Relaxed structures from a DFT study of one triplet O2 molecule in amorphous TiSi2O6

They can include metastable forms, forms that only their symmetry keeps from distorting, and reference structures, such as a clean host or a free molecule. Many lattices were held, and may come from another functional. Learned potentials proposed many of the starting structures, and made any amorphous part.

A cell of the film with one added O2 (74 O, 24 Si and 12 Ti atoms, net moment 2 μB), relaxed in r2SCAN+rVV10:
110
Lattice="11.795 0.0352 -0.0403 0.0325 11.7829 0.3446 -0.0397 0.3433 11.582" pbc="T T T"
O 5.896 0.894 0.16
Si 5.56 5.632 0.352
Si 4.339 0.557 0.518
O 3.531 1.937 0.463
Si 7.345 0.453 0.759
O 10.892 1.639 0.806
Si 9.511 2.445 0.821
Si 0.085 0.302 0.932
O 4.58 4.564 1.039
O 1.679 4.261 1.052
O 2.981 7.356 1.131
O 0.404 7.928 1.065
O 8.234 1.656 1.444
O 9.602 3.929 1.429
Ti 3.269 3.396 1.491
O 6.096 6.646 1.51
O 1.358 0.607 1.898
O 11.032 10.924 1.904
O 10.805 6.131 2.226
O 7.034 11.18 2.286
O 4.437 11.708 2.392
Si 11.711 7.436 2.492
Si 9.666 5.059 2.593
O 8.255 5.802 2.724
O 2.653 9.645 2.751
Ti 2.832 7.892 2.878
Si 6.748 6.319 2.961
O 3.382 2.798 3.139
O 10.861 8.617 3.192
Si 5.755 11.336 3.303
O 1.266 7.114 3.389
Si 11.038 10.218 3.374
Ti 2.145 11.268 3.481
O 5.844 5.195 3.693
O 6.804 7.639 3.916
O 5.978 0.766 3.995
O 10.04 4.322 3.981
O 4.219 7.621 4.001
O 5.522 9.956 4.069
O 0.602 10.613 4.194
O 9.785 10.709 4.242
O 3.041 0.333 4.39
O 7.098 3.109 4.539
Si 5.516 8.415 4.541
O 8.474 0.909 4.9
Ti 3.314 2.108 4.894
Si 7.008 1.556 4.989
Si 5.942 4.189 4.954
O 1.64 2.66 5.267
O 4.608 3.404 5.369
O 11.212 6.302 5.429
Si 10.341 4.896 5.452
Si 9.32 11.36 5.627
O 2.134 8.555 6.118
O 9.05 5.561 6.205
O 5.514 8.381 6.157
O 11.047 3.768 6.348
O 6.396 5.044 6.271
O 8.357 10.28 6.357
O 6.459 1.495 6.495
O 10.56 11.761 6.579
O 1.931 7.501 6.708
O 3.679 1.369 6.768
Ti 0.843 2.988 6.823
Ti 10.32 7.162 6.777
O 4.295 10.523 7.131
O 8.424 7.756 7.213
O 10.978 8.794 7.244
Ti 7.49 5.92 7.369
Si 5.177 9.232 7.503
Si 8.122 9.336 7.649
Si 11.008 0.419 7.715
O 0.409 1.452 7.687
O 1.977 4.043 7.742
Ti 5.476 1.998 7.958
Si 3.775 11.794 7.996
O 10.844 6.261 8.235
O 6.621 9.588 8.156
O 9.737 1.075 8.496
O 3.724 5.889 8.472
O 6.285 6.656 8.521
O 4.457 3.378 8.608
O 4.353 8.383 8.606
O 4.943 0.449 8.694
Si 3.207 4.381 8.734
O 8.156 4.794 8.659
Si 10.768 9.429 8.751
O 9.155 9.721 8.838
O 11.526 10.861 8.866
O 2.47 11.44 8.876
O 7.022 2.178 9.039
Si 4.799 6.906 9.105
Ti 8.499 1.561 9.688
O 11.236 8.385 9.874
Ti 11.071 6.527 9.989
O 2.592 4.356 10.246
Ti 8.328 4.889 10.416
O 11.707 4.811 10.485
Ti 2.063 11.117 10.611
O 9.405 6.29 10.682
O 4.825 6.795 10.722
O 9.046 3.083 10.806
O 1.36 6.685 10.835
O 1.967 9.327 10.823
O 8.205 0.373 11.046
Si 1.398 5.016 11.099
O 6.805 5.167 11.3
O 0.657 12.013 11.4
O 3.547 11.613 11.517
Si 1.691 8.037 11.735

A cell of the film with one added O2 (74 O, 24 Si and 12 Ti atoms, net moment 2 μB), relaxed in r2SCAN+rVV10:
110
Lattice="11.795 0.0352 -0.0403 0.0325 11.7829 0.3446 -0.0397 0.3433 11.582" pbc="T T T"
O 5.941 0.791 0.228
Si 5.569 5.536 0.392
O 3.571 1.827 0.506
Si 4.382 0.449 0.57
Si 7.39 0.35 0.825
O 10.935 1.5 0.774
Si 0.121 0.159 0.941
Si 9.567 2.33 0.857
O 1.706 4.147 1.114
O 4.604 4.464 1.094
O 0.469 7.848 1.12
O 3.032 7.228 1.181
O 8.294 1.548 1.5
Ti 3.299 3.285 1.535
O 9.678 3.803 1.484
O 6.091 6.569 1.539
O 1.411 0.446 1.891
O 11.05 10.811 1.944
O 10.875 6.019 2.247
O 7.074 11.09 2.362
O 4.472 11.603 2.447
Si 11.764 7.333 2.534
Si 9.7 4.98 2.603
O 8.296 5.747 2.648
O 2.732 9.515 2.802
Ti 2.889 7.764 2.929
Si 6.793 6.235 2.964
O 3.398 2.684 3.182
O 10.89 8.499 3.228
O 0.111 2.532 3.281
O 1.312 7.012 3.442
Si 11.077 10.1 3.412
Si 5.787 11.237 3.368
Ti 2.201 11.145 3.504
O 5.931 5.087 3.709
O 11.241 1.681 3.762
O 6.853 7.543 3.936
O 9.986 4.298 4.033
O 5.99 0.667 4.07
O 4.266 7.506 4.073
O 5.558 9.851 4.126
O 0.657 10.479 4.209
O 9.838 10.581 4.304
O 3.056 0.231 4.429
O 7.163 2.999 4.576
Si 5.569 8.306 4.588
O 8.502 0.777 4.932
Ti 3.387 1.997 4.943
Si 7.053 1.452 5.042
Si 6.013 4.091 4.977
O 1.747 2.578 5.384
O 4.676 3.304 5.384
Si 10.368 4.819 5.499
O 11.253 6.213 5.491
Si 9.358 11.24 5.679
O 5.595 8.269 6.204
O 11.087 3.658 6.34
O 6.449 4.957 6.291
O 9.096 5.472 6.288
O 8.392 10.165 6.413
O 6.529 1.416 6.557
O 10.588 11.65 6.639
O 3.768 1.25 6.805
Ti 10.367 7.059 6.85
Ti 0.87 2.891 6.893
O 4.343 10.403 7.159
O 8.468 7.652 7.29
O 11.03 8.686 7.317
Ti 7.522 5.823 7.419
Si 5.228 9.116 7.546
O 0.435 1.348 7.74
Si 8.162 9.232 7.714
Si 11.04 0.309 7.774
O 1.977 3.933 7.849
Ti 5.519 1.888 8.011
Si 3.839 11.674 8.033
O 6.659 9.48 8.222
O 10.897 6.147 8.3
O 3.741 5.777 8.506
O 9.769 0.966 8.556
O 6.305 6.543 8.568
O 4.381 8.271 8.634
O 5.004 0.324 8.735
O 4.483 3.265 8.655
O 8.173 4.683 8.704
Si 3.237 4.271 8.802
Si 10.809 9.323 8.82
O 9.196 9.626 8.899
O 11.568 10.755 8.924
O 2.527 11.332 8.909
O 7.051 2.072 9.11
Si 4.815 6.795 9.141
Ti 8.53 1.448 9.749
O 11.26 8.274 9.946
Ti 11.104 6.412 10.055
O 2.649 4.258 10.325
O 11.748 4.694 10.539
Ti 8.338 4.778 10.46
Ti 2.125 10.992 10.644
O 9.434 6.163 10.738
O 4.828 6.684 10.756
O 9.068 2.982 10.854
O 1.388 6.574 10.899
O 2.04 9.2 10.855
Si 1.434 4.906 11.16
O 6.819 5.073 11.347
O 0.695 11.852 11.417
O 8.271 12.042 11.452
O 3.598 11.502 11.564
Si 1.746 7.926 11.785

A cell of the film with one added O2 (74 O, 24 Si and 12 Ti atoms, net moment 2 μB), relaxed in r2SCAN+rVV10:
110
Lattice="11.7657 0.1765 -0.2044 0.1759 11.9293 0.0032 -0.2019 0.0015 11.8138" pbc="T T T"
O 9.075 7.578 0.129
O 11.727 0.522 0.407
Si 7.579 8.226 0.474
O 7.039 2.28 0.553
O 10.147 10.569 0.666
O 3.52 2.381 0.763
O 9.747 2.499 0.87
Si 4.873 7.312 1.094
O 6.504 7.286 1.232
O 4.355 8.842 1.198
O 7.605 9.646 1.235
Ti 11.562 2.113 1.284
Ti 3.058 10.077 1.378
Si 8.341 2.091 1.504
O 8.271 0.474 1.901
Ti 8.88 10.702 1.914
Si 2.84 2.896 2.132
O 2.561 4.508 2.088
O 1.557 9.276 2.053
O 4.264 6.482 2.316
O 1.434 2.177 2.362
O 3.758 11.387 2.409
O 11.101 4.716 2.603
O 8.119 2.928 2.876
O 11.14 8.292 2.929
Si 2.951 5.795 2.964
O 1.714 6.838 3.048
O 10.918 1.555 3.083
Si 1.005 8.278 3.197
O 3.985 2.627 3.252
O 9.08 9.815 3.692
O 6.439 10.811 3.653
O 11.054 4.864 3.817
O 8.868 7.203 3.885
Si 9.949 8.396 4.021
Ti 4.632 11.17 3.956
O 6.321 1.859 4.387
Si 7.845 2.357 4.36
O 3.347 5.366 4.463
Si 10.516 1.149 4.566
Si 4.74 2.153 4.591
O 3.968 9.65 4.602
O 8.859 1.127 4.711
O 1.282 8.958 4.661
O 5.956 5.62 4.923
Ti 7.372 6.795 4.943
Ti 7.461 10.107 4.903
O 11.147 11.509 4.881
O 4.139 0.698 5.004
O 6.745 8.458 5.14
O 8.123 3.563 5.418
Si 4.552 4.979 5.469
O 10.6 8.647 5.508
O 4.635 3.369 5.653
O 11.054 2.038 5.834
Ti 0.216 9.973 5.847
Ti 3.034 9.295 6.146
O 6.944 11.205 6.264
O 8.299 6.325 6.406
O 1.767 10.568 6.496
Ti 8.541 4.557 6.842
O 2.532 7.654 6.763
O 4.137 5.579 6.905
O 8.591 9.485 6.901
O 10.302 4.301 7.278
O 4.291 9.735 7.34
O 1.474 5.311 7.405
Si 2.798 6.246 7.529
Ti 10.113 8.552 7.609
Si 7.626 10.602 7.621
Ti 10.937 2.229 7.664
O 10.881 6.95 7.701
O 11.472 9.891 7.677
O 7.266 4.383 8.095
Ti 11.672 5.349 8.091
O 11.394 0.536 8.16
O 9.288 2.154 8.439
O 8.506 11.673 8.41
O 6.547 9.954 8.602
Si 4.957 9.807 8.809
O 0.317 3.033 8.975
Si 0.256 10.869 8.969
O 3.088 6.455 9.109
O 1.854 10.854 9.134
Si 8.526 1.041 9.348
O 9.435 8.547 9.315
O 5.689 6.121 9.355
Si 7.02 5.234 9.45
O 8.317 6.209 9.631
O 4.419 11.094 9.627
O 4.555 8.508 9.652
O 7.117 1.656 9.816
Si 4.406 6.928 9.909
O 0.191 5.198 10.093
O 11.358 10.713 10.203
Si 2.944 11.471 10.164
O 2.681 1.138 10.301
Si 8.522 7.662 10.31
O 4.851 2.654 10.537
Si 0.735 3.686 10.47
O 2.37 3.692 10.487
O 9.344 0.557 10.654
O 6.955 4.201 10.677
O 7.057 8.359 10.677
Si 6.427 2.682 10.862
Si 3.313 2.472 10.979
Si 10.646 11.572 11.382
O 4.229 6.666 11.494
O 2.616 10.78 11.585
O 0.137 3.011 11.78

A cell of the film with one added O2 (74 O, 24 Si and 12 Ti atoms, net moment 2 μB), relaxed in r2SCAN+rVV10:
110
Lattice="11.7657 0.1765 -0.2044 0.1759 11.9293 0.0032 -0.2019 0.0015 11.8138" pbc="T T T"
O 9.071 7.583 0.138
O 11.724 0.512 0.409
Si 7.576 8.236 0.473
O 7.048 2.277 0.554
O 10.148 10.557 0.654
O 3.503 2.367 0.754
O 9.755 2.526 0.882
Si 4.869 7.325 1.084
O 6.498 7.301 1.233
O 4.348 8.855 1.164
O 7.603 9.659 1.23
Ti 11.562 2.105 1.278
Ti 3.056 10.091 1.374
Si 8.35 2.096 1.506
O 8.293 0.476 1.892
Ti 8.889 10.701 1.91
Si 2.838 2.906 2.121
O 2.582 4.52 2.063
O 1.566 9.303 2.08
O 4.259 6.51 2.315
O 1.421 2.21 2.363
O 3.77 11.393 2.406
O 8.112 2.923 2.882
O 11.14 8.311 2.929
Si 2.95 5.806 2.951
O 1.706 6.842 3.029
O 10.916 1.543 3.074
O 3.98 2.627 3.241
Si 1.006 8.285 3.202
O 9.074 9.813 3.69
O 6.434 10.812 3.657
O 8.873 7.199 3.888
Si 9.948 8.398 4.021
Ti 4.628 11.172 3.96
O 6.311 1.847 4.382
Si 7.836 2.343 4.361
O 3.341 5.371 4.449
Si 10.512 1.138 4.557
Si 4.732 2.154 4.582
O 3.965 9.65 4.604
O 8.854 1.113 4.703
O 1.284 8.941 4.676
O 5.953 5.622 4.904
Ti 7.373 6.791 4.939
Ti 7.459 10.107 4.903
O 11.145 11.499 4.872
O 4.125 0.703 5.002
O 6.749 8.455 5.141
O 8.11 3.542 5.429
Si 4.549 4.984 5.452
O 10.596 8.648 5.51
O 4.632 3.374 5.639
O 11.048 2.028 5.823
Ti 0.216 9.968 5.848
Ti 3.034 9.3 6.151
O 6.951 11.202 6.269
O 8.29 6.307 6.403
O 1.765 10.573 6.493
Ti 8.537 4.543 6.845
O 2.538 7.662 6.782
O 4.139 5.584 6.89
O 8.591 9.476 6.917
O 10.304 4.293 7.266
O 4.29 9.754 7.342
O 1.475 5.312 7.394
Si 2.802 6.243 7.526
Ti 10.116 8.549 7.616
Si 7.627 10.597 7.628
Ti 10.939 2.222 7.652
O 10.876 6.943 7.699
O 11.479 9.883 7.677
O 11.399 0.529 8.144
O 7.274 4.374 8.108
Ti 11.672 5.341 8.076
O 9.292 2.149 8.435
O 8.507 11.668 8.419
O 6.544 9.953 8.607
Si 4.954 9.805 8.812
O 0.327 3.022 8.957
Si 0.261 10.867 8.962
O 3.096 6.427 9.108
O 1.858 10.851 9.134
Si 8.526 1.042 9.349
O 9.45 8.545 9.327
O 5.698 6.117 9.355
Si 7.029 5.233 9.458
O 8.325 6.21 9.637
O 4.55 8.495 9.638
O 4.42 11.081 9.648
O 7.119 1.662 9.814
Si 4.409 6.917 9.904
O 0.183 5.182 10.079
O 11.354 10.721 10.193
Si 2.943 11.477 10.164
O 2.691 1.146 10.273
Si 8.528 7.663 10.317
O 4.856 2.664 10.546
Si 0.736 3.673 10.455
O 2.37 3.695 10.481
O 9.343 0.566 10.66
O 6.964 4.205 10.688
O 7.06 8.362 10.675
Si 6.433 2.685 10.866
Si 3.314 2.474 10.97
O 1.143 7.952 11.051
Si 10.643 11.57 11.378
O 4.234 6.659 11.491
O 2.594 10.819 11.595
O 0.124 7.679 11.672
O 0.137 2.992 11.761

A cell of the film with one added O2 (74 O, 24 Si and 12 Ti atoms, net moment 2 μB), relaxed in r2SCAN+rVV10:
110
Lattice="11.7657 0.1765 -0.2044 0.1759 11.9293 0.0032 -0.2019 0.0015 11.8138" pbc="T T T"
O 9.065 7.582 0.122
O 11.723 0.523 0.409
O 7.033 2.274 0.547
Si 7.569 8.226 0.472
O 10.141 10.571 0.665
O 3.535 2.388 0.757
O 9.742 2.486 0.865
Si 4.867 7.313 1.093
O 6.498 7.282 1.234
O 4.357 8.846 1.195
O 7.598 9.645 1.234
Ti 11.563 2.115 1.293
Ti 3.057 10.079 1.378
Si 8.335 2.085 1.498
O 10.741 5.491 1.689
O 8.262 0.47 1.903
Ti 8.875 10.699 1.913
Si 2.848 2.891 2.126
O 2.557 4.502 2.085
O 1.559 9.274 2.054
O 1.451 2.153 2.348
O 4.25 6.486 2.312
O 11.206 4.589 2.374
O 3.758 11.391 2.406
O 8.113 2.928 2.868
O 11.135 8.304 2.931
Si 2.94 5.792 2.961
O 1.698 6.831 3.043
O 10.925 1.551 3.084
O 3.994 2.629 3.246
Si 1.002 8.278 3.198
O 9.072 9.812 3.694
O 6.435 10.813 3.651
O 8.871 7.197 3.893
Si 9.945 8.398 4.024
Ti 4.629 11.174 3.955
O 6.323 1.863 4.394
Si 7.846 2.363 4.356
O 3.339 5.366 4.46
Si 10.517 1.15 4.567
Si 4.742 2.157 4.59
O 3.965 9.654 4.6
O 8.861 1.135 4.709
O 1.282 8.955 4.663
O 5.948 5.623 4.921
Ti 7.367 6.794 4.945
Ti 7.454 10.107 4.902
O 11.143 11.508 4.883
O 4.138 0.703 5.001
O 6.739 8.456 5.136
O 8.127 3.574 5.41
Si 4.544 4.982 5.467
O 10.598 8.648 5.511
O 4.63 3.372 5.652
O 11.056 2.037 5.835
Ti 0.215 9.973 5.848
Ti 3.032 9.3 6.144
O 6.939 11.206 6.263
O 8.286 6.325 6.412
O 1.765 10.572 6.494
Ti 8.535 4.557 6.844
O 2.53 7.661 6.769
O 4.127 5.581 6.903
O 8.585 9.485 6.898
O 10.297 4.305 7.279
O 4.29 9.744 7.337
O 1.463 5.319 7.404
Si 2.791 6.249 7.529
Ti 10.108 8.557 7.611
Si 7.623 10.603 7.618
Ti 10.937 2.231 7.664
O 10.871 6.954 7.708
O 11.469 9.895 7.679
O 7.259 4.377 8.095
Ti 11.665 5.352 8.095
O 11.394 0.54 8.165
O 9.286 2.156 8.436
O 8.506 11.673 8.404
O 6.545 9.955 8.602
Si 4.955 9.808 8.807
O 0.315 3.039 8.973
Si 0.254 10.871 8.971
O 3.08 6.451 9.11
O 1.853 10.855 9.134
Si 8.525 1.041 9.344
O 9.421 8.556 9.314
Si 7.014 5.231 9.448
O 5.679 6.113 9.356
O 8.306 6.215 9.622
O 4.55 8.503 9.64
O 4.417 11.09 9.631
O 7.116 1.655 9.81
Si 4.399 6.925 9.906
O 0.187 5.2 10.097
O 11.358 10.714 10.205
Si 2.943 11.472 10.165
O 2.682 1.139 10.3
Si 8.508 7.667 10.304
O 4.852 2.659 10.523
Si 0.733 3.686 10.47
O 2.368 3.693 10.485
O 9.342 0.556 10.649
O 6.959 4.201 10.677
O 7.042 8.358 10.676
Si 6.426 2.681 10.856
Si 3.316 2.475 10.972
Si 10.644 11.575 11.384
O 4.223 6.669 11.493
O 2.61 10.783 11.586
O 0.135 3.01 11.778

A cell of the film with one added O2 (74 O, 24 Si and 12 Ti atoms, net moment 2 μB), relaxed in r2SCAN+rVV10:
110
Lattice="11.7657 0.1765 -0.2044 0.1759 11.9293 0.0032 -0.2019 0.0015 11.8138" pbc="T T T"
O 9.072 7.586 0.128
O 11.728 0.508 0.396
O 7.051 2.27 0.525
Si 7.575 8.225 0.476
O 10.136 10.566 0.656
O 3.558 2.445 0.785
O 9.758 2.507 0.87
Si 4.881 7.303 1.109
O 6.511 7.281 1.246
O 7.596 9.65 1.23
Ti 11.569 2.096 1.275
O 4.36 8.828 1.259
Ti 3.059 10.064 1.395
Si 8.346 2.094 1.488
O 8.277 0.478 1.889
Ti 8.874 10.703 1.909
Si 2.835 2.911 2.147
O 2.513 4.513 2.122
O 1.547 9.294 2.073
O 1.445 2.153 2.345
O 4.271 6.44 2.307
O 3.764 11.405 2.385
O 8.108 2.933 2.857
O 11.14 8.298 2.937
Si 2.948 5.797 2.98
O 10.924 1.554 3.074
O 1.73 6.859 3.061
Si 1.004 8.288 3.212
O 3.973 2.652 3.273
O 6.44 10.817 3.646
O 9.075 9.817 3.688
O 8.867 7.205 3.89
Ti 4.633 11.178 3.936
Si 9.946 8.401 4.024
Si 7.846 2.368 4.344
O 6.322 1.872 4.38
O 3.351 5.374 4.479
Si 10.51 1.152 4.555
Si 4.745 2.164 4.594
O 3.953 9.666 4.587
O 8.853 1.131 4.689
O 1.278 8.961 4.679
O 5.958 5.626 4.936
Ti 7.373 6.802 4.949
Ti 7.458 10.112 4.9
O 11.14 11.513 4.877
O 4.148 0.702 4.989
O 6.739 8.464 5.137
O 8.134 3.572 5.404
Si 4.556 4.984 5.482
O 10.593 8.654 5.512
O 4.646 3.373 5.665
O 11.032 2.045 5.823
Ti 0.21 9.982 5.854
Ti 3.035 9.317 6.142
O 6.953 11.216 6.26
O 8.303 6.331 6.41
O 1.762 10.585 6.497
Ti 8.544 4.56 6.837
O 2.557 7.674 6.776
O 2.151 1.859 6.903
O 4.137 5.579 6.92
O 8.58 9.479 6.902
O 10.306 4.311 7.272
O 4.297 9.784 7.324
O 1.474 5.33 7.408
Si 2.803 6.26 7.538
O 3.094 1.533 7.612
Ti 10.106 8.55 7.609
Si 7.632 10.61 7.617
Ti 10.942 2.235 7.652
O 10.88 6.954 7.71
O 11.466 9.893 7.674
O 7.261 4.389 8.083
Ti 11.677 5.353 8.098
O 11.389 0.54 8.151
O 9.294 2.164 8.429
O 8.533 11.673 8.395
O 6.545 9.991 8.61
Si 4.953 9.84 8.799
O 0.305 3.043 8.981
Si 0.247 10.874 8.963
O 3.087 6.465 9.12
O 1.845 10.868 9.132
Si 8.534 1.044 9.333
O 5.688 6.141 9.342
O 9.419 8.543 9.312
Si 7.007 5.236 9.44
O 8.311 6.199 9.641
O 4.55 8.528 9.623
O 4.407 11.116 9.63
O 7.119 1.652 9.786
Si 4.41 6.952 9.903
O 0.209 5.204 10.099
O 11.345 10.71 10.191
Si 2.929 11.45 10.188
Si 8.511 7.658 10.31
O 2.638 1.103 10.418
O 4.841 2.593 10.517
Si 0.74 3.686 10.472
O 2.376 3.67 10.472
O 9.343 0.566 10.649
O 6.912 4.194 10.656
O 7.043 8.349 10.68
Si 6.417 2.663 10.838
Si 3.311 2.459 11.001
Si 10.637 11.568 11.374
O 4.241 6.699 11.49
O 2.611 10.684 11.571
O 0.146 3.011 11.784

A cell of the film with one added O2 (74 O, 24 Si and 12 Ti atoms, net moment 2 μB), relaxed in r2SCAN+rVV10:
110
Lattice="11.7657 0.1765 -0.2044 0.1759 11.9293 0.0032 -0.2019 0.0015 11.8138" pbc="T T T"
O 0.629 7.356 0.04
O 9.074 7.441 0.312
Si 7.622 8.252 0.408
O 7.105 2.103 0.508
O 0.01 0.321 0.642
O 10.243 10.486 0.563
O 3.575 2.366 0.746
O 9.796 2.54 0.882
Si 4.825 7.385 1.054
O 6.453 7.388 1.096
O 4.28 8.905 1.145
O 7.636 9.695 1.135
Ti 11.607 2.111 1.266
Ti 2.957 10.102 1.389
Si 8.402 2.043 1.482
Ti 8.99 10.647 1.811
O 8.435 0.422 1.885
O 2.683 4.533 2.037
Si 2.901 2.914 2.106
O 1.507 9.271 2.108
O 1.467 2.251 2.338
O 4.283 6.583 2.329
O 3.608 11.412 2.452
O 8.08 2.869 2.841
Si 2.998 5.818 2.947
O 11.129 8.233 2.938
O 10.973 1.547 3.048
O 1.72 6.809 3.043
O 4.022 2.606 3.242
Si 0.988 8.231 3.228
O 9.043 9.743 3.583
O 6.284 10.861 3.635
O 8.885 7.129 3.885
Si 9.933 8.353 4.018
Ti 4.493 11.191 3.988
Si 7.849 2.313 4.338
O 6.33 1.801 4.418
O 3.391 5.368 4.44
Si 10.542 1.111 4.513
Si 4.757 2.149 4.6
O 8.89 1.102 4.655
O 1.244 8.882 4.707
O 3.923 9.649 4.665
Ti 7.438 10.088 4.702
O 6.008 5.604 4.845
O 11.144 11.46 4.798
Ti 7.429 6.751 4.976
O 4.108 0.725 5.054
O 6.838 8.453 5.141
O 8.129 3.507 5.406
Si 4.61 4.99 5.429
O 10.498 8.711 5.505
O 4.675 3.384 5.64
O 11.098 1.98 5.783
Ti 0.16 9.932 5.839
Ti 2.993 9.287 6.209
O 7.445 10.995 6.24
O 8.327 6.206 6.415
O 1.722 10.557 6.483
O 2.521 7.623 6.788
Ti 8.58 4.454 6.854
O 4.247 5.633 6.861
O 10.36 4.201 7.233
O 1.608 5.207 7.374
O 4.223 9.738 7.432
Si 2.875 6.214 7.508
O 8.602 9.027 7.479
Ti 10.979 2.172 7.604
O 10.983 6.809 7.559
O 11.529 9.826 7.69
Si 7.795 10.412 7.726
Ti 10.264 8.406 7.864
O 11.458 0.484 8.075
O 7.332 4.337 8.139
Ti 0.007 5.058 8.212
O 9.313 2.055 8.357
O 8.705 11.493 8.488
O 6.497 10.141 8.592
O 0.387 2.957 8.922
Si 4.963 9.806 8.865
Si 0.327 10.841 8.919
O 3.188 6.418 9.081
O 1.921 10.827 9.101
Si 8.607 0.947 9.32
Si 7.122 5.144 9.528
O 5.784 6.027 9.501
O 8.442 6.079 9.748
O 9.974 8.203 9.655
O 4.74 8.435 9.663
O 7.165 1.522 9.754
O 4.414 11.002 9.799
Si 4.478 6.872 9.926
O 0.249 5.132 10.012
O 11.438 10.738 10.162
Si 2.926 11.45 10.207
O 2.7 1.12 10.29
Si 0.798 3.626 10.413
O 4.914 2.563 10.511
O 2.435 3.661 10.453
Si 8.775 7.493 10.461
O 7.374 8.389 10.579
O 9.442 0.597 10.662
O 7.061 4.051 10.7
Si 6.494 2.541 10.826
Si 3.369 2.439 10.959
O 1.197 7.914 11.082
Si 10.732 11.568 11.352
O 4.156 6.668 11.499
O 2.457 10.829 11.619
O 0.183 2.962 11.72

A cell of the film with one added O2 (74 O, 24 Si and 12 Ti atoms, net moment 2 μB), relaxed in r2SCAN+rVV10:
110
Lattice="11.7657 0.1765 -0.2044 0.1759 11.9293 0.0032 -0.2019 0.0015 11.8138" pbc="T T T"
O 8.885 7.549 0.322
Si 7.456 8.396 0.4
O 11.717 0.489 0.461
O 7.098 2.065 0.501
O 10.187 10.48 0.509
O 3.476 2.333 0.691
O 9.77 2.596 0.852
O 5.579 4.65 0.93
Si 4.647 7.688 1.003
O 6.268 7.586 1.115
O 7.525 9.855 1.088
Ti 11.562 2.132 1.242
O 4.191 9.215 1.266
Ti 2.744 10.27 1.432
Si 8.397 2.073 1.475
Ti 8.954 10.681 1.773
O 8.472 0.462 1.904
O 2.639 4.575 1.935
Si 2.838 2.952 2.041
O 6.037 4.679 2.066
O 1.368 9.268 2.078
O 4.001 6.787 2.151
O 1.396 2.327 2.325
O 3.333 11.609 2.49
O 8.059 2.918 2.815
Si 2.846 5.893 2.833
O 10.969 8.287 2.901
O 10.916 1.59 3.03
O 1.498 6.784 2.995
O 3.967 2.663 3.173
Si 0.831 8.239 3.2
O 8.902 9.785 3.541
O 6.112 10.982 3.605
O 8.732 7.178 3.849
Si 9.783 8.397 3.991
Ti 4.323 11.308 3.955
Si 7.785 2.405 4.319
O 3.32 5.484 4.316
O 6.257 1.918 4.394
Si 10.459 1.154 4.487
Si 4.679 2.245 4.556
O 3.742 9.751 4.595
Ti 7.3 10.185 4.627
O 8.812 1.192 4.652
O 1.1 8.88 4.683
O 5.906 5.708 4.816
O 11.007 11.484 4.75
O 4.026 0.834 5.042
Ti 7.31 6.853 4.984
O 6.711 8.563 5.114
O 8.056 3.613 5.374
Si 4.491 5.099 5.355
O 10.349 8.745 5.476
O 4.555 3.495 5.571
Ti 11.78 10.13 5.594
O 11.037 2.007 5.76
Ti 2.872 9.408 6.175
O 7.475 11.065 6.167
O 8.238 6.298 6.403
O 1.563 10.638 6.417
Ti 8.492 4.549 6.835
O 4.108 5.74 6.78
O 2.449 7.771 6.863
O 10.263 4.253 7.234
O 1.474 5.332 7.312
O 4.128 10.01 7.307
Si 2.763 6.307 7.489
O 8.466 9.036 7.487
Ti 10.898 2.21 7.573
O 10.845 6.855 7.635
O 11.417 9.866 7.66
Si 7.75 10.481 7.667
Ti 10.137 8.458 7.905
Ti 11.687 5.281 8.015
O 11.4 0.533 8.065
O 7.224 4.436 8.106
O 9.238 2.083 8.343
O 8.727 11.49 8.449
O 6.403 10.367 8.496
Si 4.928 9.789 8.692
O 0.326 3 8.859
Si 0.263 10.873 8.875
O 4.925 8.221 9.017
O 1.861 10.829 9.041
O 3.096 6.389 9.071
Si 8.579 0.94 9.296
Si 7.051 5.123 9.564
O 7.108 1.431 9.741
O 9.823 8.291 9.694
O 5.624 5.832 9.755
O 8.285 6.17 9.763
Si 4.43 6.912 9.809
O 4.288 10.619 9.921
O 0.259 5.139 10.008
O 11.408 10.762 10.133
O 2.87 1.014 10.204
Si 2.88 11.347 10.191
Si 0.78 3.611 10.362
O 2.415 3.568 10.354
O 4.93 2.613 10.53
Si 8.601 7.588 10.47
O 9.424 0.623 10.64
O 7.206 3.946 10.64
O 7.2 8.495 10.567
Si 6.51 2.497 10.811
Si 3.377 2.387 10.904
O 4.014 7.225 11.337
Si 10.698 11.575 11.33
O 2.267 10.874 11.603
O 0.167 2.925 11.659
